RhAl5 (space group Amm2), neutral Rh vacancy, 36-atom cell by PBEsol → DOS within ~0.4 eV of E_F 0.412 states/eV per atom
body-centered cubic niobium metal, Ti at a substitutional site, 1-in-32 replacement by LDA → DOS within ~0.4 eV of E_F 1.412 states/eV per atom
NiAs-type chromium antimonide(11-20) surface, slab thickness = 4.0 Å by PBE → DOS within ~0.4 eV of E_F 0.525 states/eV per atom, DOS spin polarization near E_F 62.70 %, largest atomic spin magnetic moment 3.213 μ_B
ordered Ge0.875Si0.125 (space group R3, No. 146), As-on-Si substitution, 1-in-4 replacement by AM05 (remark: doubtful) → DOS within ~0.4 eV of E_F 0.239 states/eV per atom
ordered Hf0.5Zr0.5N (space group P4/nmm, No. 129), P-on-N substitution (next to 1 Hf and 5 Zr), 1-in-16 replacement by PBEsol → DOS within ~0.4 eV of E_F 0.315 states/eV per atom
C1 N2 Nb3 (space group P-6m2, No. 187), neutral Nb vacancy (next to 6 N), cell size N_atoms = 24 by rev-vdW-DF2 → DOS within ~0.4 eV of E_F 0.374 states/eV per atom
Fe2Co3Pt3 (space group P-4m2), Cu substituting for Fe (next to 8 Co and 4 Pt), 25% Cu by PBE → DOS within ~0.4 eV of E_F 0.956 states/eV per atom, DOS spin polarization near E_F -49.67 %, net spin magnetisation per cell 21.34 μ_B, largest atomic spin magnetic moment 2.936 μ_B
Ca-Sc-Pt compound CaScPt4 (space group F-43m, No. 216), Na-on-Ca substitution, 1-in-4 replacement by r2SCAN → DOS within ~0.4 eV of E_F 0.617 states/eV per atom
CsCl-type LaZn (space group Pm-3m, No. 221), Zr-on-La substitution, 1-in-16 replacement by PBE → DOS within ~0.4 eV of E_F 0.980 states/eV per atom
TaWMo2S8 (space group P-6m2) by r2SCAN (remark: doubtful) → DOS within ~0.4 eV of E_F 0.167 states/eV per atom
ordered TiSi0.75Ge0.25 (space group P2/m, No. 10), neutral Si vacancy (site 2 of 3), cell size N_atoms = 32 by PBEsol → DOS within ~0.4 eV of E_F 0.681 states/eV per atom
C1 Cr1 N1 W1 (space group Pmm2, No. 25) by r2SCAN → DOS within ~0.4 eV of E_F 0.369 states/eV per atom
Zr-Ag compound Zr3Ag (space group P4/mmm, No. 123), Cd-on-Ag substitution, -1% biaxial strain in the (001) plane, 1/8 doping by PBEsol → DOS within ~0.4 eV of E_F 1.186 states/eV per atom
δ3-molybdenum mononitride, neutral Mo vacancy (site 2 of 2), cell size N_atoms = 32 by vdW-DF-C09 → DOS within ~0.4 eV of E_F 0.445 states/eV per atom
niobium tungsten silicide NbWSi4 (space group C2/m, No. 12), Hf-on-Nb substitution, -3% equibiaxial strain parallel to (001), a {101} plane of the underlying tetragonal lattice, Hf doping level 16.7% by PBEsol → DOS within ~0.4 eV of E_F 0.252 states/eV per atom
Ta2PdS6 (space group C2/m), neutral Pd-on-S antisite (site 2 of 3), 27-atom cell by rev-vdW-DF2 → DOS within ~0.4 eV of E_F 0.173 states/eV per atom